| formula | space group | system | theory | remark | result |
|---|---|---|---|---|---|
| Sc,F-codoped t-ZrO2 (P42/nmc) with 3.12% Sc on the cation sublattice and 1.56% F on the anion sublattice | - | fully relaxed, single Zr31ScO63F SQS | DFT-LDA | not checked against measurements | ε_∞ (mean) 5.54 |
| P21/c HfO2 co-doped with 3.12% Y and 3.12% Gd on the cation sublattice, charge-compensated by vacancies on 1.56% of O sites | - | fully relaxed, single Hf30YGdO63 SQS | HSE06 on r2SCAN+rVV10 geometries | not checked against measurements; 4f levels left out | theoretical electronic band gap (counting any defect levels) 5.05 eV |
| cluster of 4 Fe atoms on a MoS2 monolayer | - | lowest-energy structure found, unreacted with the surface | rev-vdW-DF2 | the same calculation in r2SCAN+rVV10 missed its lab check; rests on an intact structure that is metastable against reacting with the surface | E_(N−1) + E_1 − E_N (adsorbed clusters and isolated adatom) 1.65 eV; reaction energy for dissociation into adsorbed fragments of 2 and 2 atoms 1.98 eV |
| bimolecular gas-phase exchange CuI + AlH3 → CuH + AlH2I | - | - | collision-limit rate theory on ωB97M-V//ωB97X-D3(BJ) | not checked against measurements; no saddle was found, and the real rate may be far lower; the pair may be trapped as a complex | common logarithm of an upper bound on the high-pressure-limit reaction probability per collision at 100 °C -1.6; common logarithm of an upper bound on the high-pressure-limit reaction probability per collision at 200 °C -1.3; common logarithm of an upper bound on the high-pressure-limit reaction probability per collision at 300 °C -1.0; common logarithm of an upper bound on the high-pressure-limit reaction probability per collision at 400 °C -0.9 |
| adsorbate-free Ir(111) | - | C atom (bonded to O and W; one of 4 alike) of intact adsorbed W(CO)6, adsorbate coverage of 0.98 per nm² | RPBE ΔSCF on r2SCAN+rVV10 geometries | its lab check passed, but had no case like this; at best metastable, as a reacted form is lower | binding energy of the C 1s photoemission line (zero at the Fermi level, calibrated using one measured line) 285.78 eV |
| H-phase Ti2CS | - | r2SCAN-optimized geometry | r2SCAN meta-GGA | - | a-axis ρ₀λ figure of merit in the constant-mean-free-path approximation 26.2 ×10⁻¹⁶ Ω m²; resistivity–mean free path product for transport along c, constant-λ approximation 35.7 ×10⁻¹⁶ Ω m²; resistivity-mean free path product ρλ in the constant-λ approximation (from the orientationally averaged conductivity) 28.7 ×10⁻¹⁶ Ω m² |
| the reaction Al(CH3CH(CH2)CH3)(Me-amd)* → Al(CH3CH(CH2)CH3)* + Me-amd* on Al-terminated θ-CuAl2(001) | - | Me-amd: N,N'-dimethylacetamidinate | rev-vdW-DF2 | this method missed its lab check; the saddle has no imaginary mode on a rigid slab; DFT didn't follow the whole path | activation barrier relative to the adsorbed reactant 0.88 eV |
| fragmentation of an isolated CoH(CO)2 molecule into CoH(CO)⁻ and CO upon electron attachment | - | - | CCSD(T)//ωB97X-D3(BJ) | not checked against measurements | 0 K thermochemical limit for the reaction -0.37 eV |
| CF2 adsorbate on a clean InP(110) substrate | - | non-dissociative adsorption, θ = 0.68 nm⁻² | r2SCAN+rVV10 | this method missed its lab check; a bond of the surface opens | binding energy to the surface (negative if bound) -1.30 eV |
| amorphous phase of In-Ga-Zn-O with 2:3:1 cation stoichiometry | - | O atom (bonded to 3 In and 1 Zn; 3.09 Å from the defect) at interstitial H (charge -1; as H on metal; nearest metals Zn at 1.6 Å, Ga at 1.9 Å, Zn at 2.3 Å, Ga at 2.8 Å and Ga at 3.0 Å) | r2SCAN meta-GGA | such values missed their lab check; a learned potential made the glass; usually not the lowest form at this charge | ¹⁷O quadrupole coupling constant (C_Q) -0.61 MHz; EFG tensor asymmetry 0.68 |
| hydrogen-covered GaN(0001) | - | reaction Ga(CH3)3(g) + H* → Ga(CH3)2* + CH4(g) (exchange with a surface group; the molecule's C atom bonds to the surface group's H atom, and the rest of the molecule stays on the surface) at a surface Ga atom, 3/4 ML H, 1.05 nm² supercell | r2SCAN+rVV10 | other bonds change too | zero-point vibrational correction to E_a, from the start of the path -0.08 eV; zero-point vibrational contribution to the energy of the activated complex, relative to the separated reactants 0.01 eV |
| a-In-Ga-O (cation ratio In:Ga = 2:1) | - | In atom (neighbours O at 2.06, 2.09, 2.13, 2.15 and 2.18 Å; nearest metal Ga at 2.88 Å; 4.7 Å from the defect) at an O vacancy holding one H (charge 0; as H on metal; the missing O was bonded to 2 In and 1 Ga; nearest metals In at 1.9 Å, In at 2.0 Å, Ga at 2.7 Å, In at 3.4 Å and In at 3.6 Å) | HSE06 on r2SCAN geometries | a learned potential made the glass; it may ionize in a larger cell; this form is never the stable one in HSE06 | l = 0 component of the spin population in the atom's PAW augmentation sphere 0.005 electrons; l = 1 projected spin population in the atom's PAW augmentation sphere 0.000 electrons; d spin density integrated over the atom's PAW sphere 0.001 electrons |
| zincblende SiGe | F-43m, cubic | Si(i), an ordered alloy, charge +1, spin 1/2, about C1 symmetry, nucleus: Si with 3 Ge at 2.35 to 2.49 Å and 1 Si at 2.41 Å, with the most spin | DD-PBE0 on HSE06 geometries | this charge is never the stable one; sensitive to the k-mesh | spin-up minus spin-down electron count in the atom's Voronoi cell 0.325 electrons |
| gaseous MoO2Cl2(OMe2) | - | name: dichloro(dimethyl ether)dioxomolybdenum | ωB97X-D3(BJ) | - | smallest ∠(O–Mo–O) 82 degrees; maximum O-Mo-O angle 174 degrees |
| the reaction Ni(CH2CHCH2)(Cp)* → Ni(CH2CHCH2)* + (Cp)* on Si-terminated NiSi2(111) | - | - | harmonic transition-state theory on RPBE//rev-vdW-DF2 | DFT didn't follow the whole path | log10 k_f(200 °C) in s⁻¹ 8.4; log10 k_f(300 °C) in s⁻¹ 9.2; log10 k_f(400 °C) in s⁻¹ 9.8; log10(k_rev/s⁻¹) at 300 °C, per site at unit coverages -1.8; log₁₀ of the surface reaction probability per collision from the gas phase at 300 °C -5.6 |
| methylated amorphous SiO2 (a model of SiOCH), with 2.8 Si-CH3 and 1.4 OH per nm² | - | reaction Ru(tmm)(CO)3 → Ru(tmm)(CO)2* + CO (Ru(tmm)(CO)3 = tricarbonyl(trimethylenemethane)ruthenium) at a full inhibitor layer of (dimethylamino)dimethyl(octyl)silane (bound by SiMe2(nOct)(NMe2) + H* → SiC10H23* + C2H7N; 0.7 per nm²), 1.45 nm² cell, gas at 10 Pa | transition-state theory on HSE06-D3(BJ)//r2SCAN+rVV10 | not checked against measurements; one patch of a glass that a learned potential made; the slab may have a lower form; with estimated vibrations | log10 of the net rate per site in s⁻¹ at 150 °C, ignoring competing reactions -18.2; log10 of the net rate per site in s⁻¹ at 250 °C, ignoring competing reactions -14.8; log10 of the net rate per site in s⁻¹ at 350 °C, ignoring competing reactions -12.5 |
| trilayer of hcp Ru(0001), an Ta-terminated B1 TaN(111) film 11 atomic planes thick, and hcp Ru(0001), listed bottom to top | - | bottom/middle/top, surface cell ratio 4:3:4, ε_max = 0.3%, in-plane rotation of close-packed rows between adjacent crystals 30° (lower interface), 30° (upper interface) | r2SCAN meta-GGA | an idealized interface | areal Bader charge density of the bottom Ru -5.8 e/nm²; total Bader net charge of the TaN divided by cross-sectional area 11.7 e/nm²; net Bader charge of the upper Ru normalised to interface area -5.8 e/nm² |
| atomic Br adsorbed on Si-terminated ZrSi2(021) (axes c < a < b) | - | - | optB88-vdW//rev-vdW-DF2 | the same calculation in rev-vdW-DF2 missed its lab check | ΔE_ads (negative for stable adsorption) -3.44 eV; E_form using HBr gas and H2 gas as references -1.82 eV |
| a-Ga-Zn-O (cation ratio Ga:Zn = 5:1) | - | O atom (bonded to 3 Ga at 1.83 to 1.89 Å), quenched, defect-free, sample ID 1 | r2SCAN meta-GGA | such values missed their lab check; a learned potential made the glass | ¹⁷O quadrupole coupling constant (C_Q) 4.71 MHz; EFG tensor asymmetry 0.67 |
| intermediate in the gas-phase reaction RhCl(CO)2 + Si2H6 → Rh(SiH3)(CO)2 + SiH3Cl | - | singlet, whose only reacting bonds are the old Rh-Cl and the new Rh-Si, off the path | ωB97X-D3(BJ) | - | distance between the Rh and Cl atoms whose bond is broken in the reaction 2.33 Å; rhodium-chlorine bond order from Mayer analysis for the bond that the reaction breaks 0.93; length of the Si-Si bond cleaved in the reaction 2.83 Å; Si–Si Mayer bond order (breaking bond) 0.17; Rh–Si distance (bond formed in the reaction) 2.33 Å; Mayer bond order of the new Rh–Si bond made by the reaction 0.90 |
| amorphous In-Ga-Zn oxide (In:Ga:Zn = 4:2:3) | - | O atom (bonded to 2 In and 1 Ga; 3.95 Å from the defect) at interstitial H (charge -1; as a hydroxyl; nearest metals Zn at 2.3 Å, Ga at 2.5 Å, Zn at 2.6 Å, In at 2.8 Å and Zn at 2.9 Å) | r2SCAN meta-GGA | such values missed their lab check; a learned potential made the glass; it may ionize in a larger cell; metals trap two of the electrons, and in HSE06 such forms are almost never as stable as charge +1; includes a lasting rearrangement of the glass | ¹⁷O quadrupole coupling constant (C_Q) 5.23 MHz; EFG tensor asymmetry 0.65 |
| α-Al2O3 (0001) (hydroxylated, bridging OH: 15.3 nm⁻²) | - | surface O atom (bonded to H and Al, and to Nb of the adsorbate; donating 2 H bonds to O; 0.4 Å above the adsorbate-free surface's top heavy atom) beside intact adsorbed NbF5, adsorbate coverage of 0.73 per nm² | HSE06 ΔSCF on r2SCAN+rVV10 geometries | its lab check passed, but had no case like this; a bond of the surface opens | BE(O 1s) relative to E_vac of the surface prior to adsorption (single-line experimental calibration) 536.37 eV; O 1s BE shift from the substrate signal 2.21 eV |
| L12 NbZn3 | - | r2SCAN-optimized geometry | LAK + Boltzmann transport with a constant mean free path | not checked against measurements | transverse orbital magnetoresistance Δρ/ρ at Bλ = 100 T nm (averaged over three axes) 0.68 %; transverse orbital magnetoresistance Δρ/ρ at Bλ = 1000 T nm (averaged over three axes) 23 %; ordinary (orbital) longitudinal magnetoresistance averaged over three axes at a field–mean-free-path product of 100 T nm 0.23 %; ordinary (orbital) longitudinal magnetoresistance averaged over three axes at a field–mean-free-path product of 1000 T nm 5.4 % |
| gaseous SOI2 | - | name: diiodooxosulfur | binary-encounter-Bethe (BEB) theory on Hartree-Fock orbitals with an ωB97M-V threshold | not checked against measurements | Maxwellian electron-impact ionization rate coefficient at T_e = 2 eV 6.3e-16 m³/s; Maxwellian electron-impact ionization rate coefficient at T_e = 3 eV 4.6e-15 m³/s; Maxwellian electron-impact ionization rate coefficient at T_e = 5 eV 2.6e-14 m³/s; Maxwellian electron-impact ionization rate coefficient at T_e = 10 eV 1.2e-13 m³/s |
| wurtzite GaN doped with 8.33% B on the cation sites | - | biaxially strained (-3%) (0001) film, single Ga44B4N48 SQS, coherent polarization reversal through the layered hexagonal phase | r2SCAN+rVV10 | this method missed its lab check; real films switch at far lower fields | intrinsic switching field from the maximum slope of the energy path, forward 56.8 MV/cm; E_c,int from the path's maximum slope, backward direction 56.4 MV/cm |
| amorphous InGaZnO4 (cooled at 3 K/ps) | - | O atom (bonded to 1 In, 2 Ga and 1 Zn; 2.52 Å from the defect) at an O vacancy holding one H (charge +1; as H on metal; the missing O was bonded to 1 In, 1 Ga and 2 Zn; nearest metals Zn at 1.7 Å, Zn at 1.8 Å, Ga at 2.1 Å, In at 3.0 Å and Zn at 3.2 Å) | LAK on r2SCAN geometries | such values missed their lab check; a learned potential made the glass; includes a lasting rearrangement of the glass | ¹⁷O quadrupole coupling constant (C_Q) -2.66 MHz |
| Ge dangling bond back-bonded to three Ge atoms near the GeO2/Ge(001) interface | - | 1.5 angstroms inside the germanium from interface 2 | HSE06 hybrid DFT | one site in one model | total spin magnetisation in charge state 0 1 μ_B; length of the shortest bond formed by the Ge atom, with Ge, in the 0 charge state 2.422 Å; IAO partial charge on Ge (charge state 0) -0.05 e; largest atomic Hirshfeld spin population, on Ge, charge state 0 0.55 μ_B |
| atomic F adsorbed on Si-terminated C54-TiSi2(111) | - | - | detailed balance with unit sticking on optB88-vdW//rev-vdW-DF2 | the same calculation in rev-vdW-DF2 missed its lab check on binding energies | log10 of the desorption rate constant in s⁻¹ at 200 °C -38.5; log10 of the desorption rate constant in s⁻¹ at 300 °C -29.3; log10 of the desorption rate constant in s⁻¹ at 400 °C -22.8 |
| Rh | Fm-3m, cubic | under equibiaxial tensile strain in the (100) plane, relaxed along the normal | r2SCAN meta-GGA | not checked against measurements; run without spin, though a magnetic state lies lower at the highest stress; approximate; only a few wavevectors were tested | true stress at the onset of the first instability (soft phonon mode) 21.7 GPa; equibiaxial engineering strain at the onset of instability 7.2 % |
| Al3Ta intermetallic | I4/mmm, tetragonal | D0_22 structure, 0.2 at.% excess Ta | RPBE + dilute-defect thermodynamics | the same calculation in r2SCAN missed its lab check on diffusion in compounds | E_a,eff for V_Al-mediated diffusion along [001] at 300 °C (formation + migration) 2.27 eV; effective activation energy for diffusion along c via the Al antisite-vacancy pair at 300 °C (formation + migration) 10.29 eV; effective activation energy for diffusion along c via the Ta antisite-vacancy pair at 300 °C (formation + migration) 2.50 eV; effective diffusion activation energy, interstitial Al, c direction, 300 °C, including formation and migration contributions 5.80 eV; effective diffusion activation energy, interstitial Ta, c direction, 300 °C, including formation and migration contributions 6.24 eV |
| reaction AlH3(N(CH3)3)* → AlH3* + N(CH3)3* on Al/Ni-terminated NiAl(110) precovered with 22.4 Ni per nm² | - | simulation cell of 0.94 nm² in the surface plane | RPBE//rev-vdW-DF2 | the barrier may be far too high, as the path may not begin at the reactant's lowest pose; only an estimate, as no saddle converged; the clean surface's value is doubtful | difference in gas-referenced transition-state energy between the covered and clean surfaces (covered − clean) -0.70 eV |
| BH2F adsorbed on Mo(110) precovered with 23.2 B per nm² | - | 1.12 nm² cell | rev-vdW-DF2 | a bond is so stretched that an adsorbate may be little more than its pieces | minimum B-B bond length between adsorbate and surface 1.77 Å; nearest-neighbour H_ads–B_surf distance 1.25 Å; d(B–H) in the adsorbate 1.20 Å; d(B–F) in the adsorbate 1.35 Å |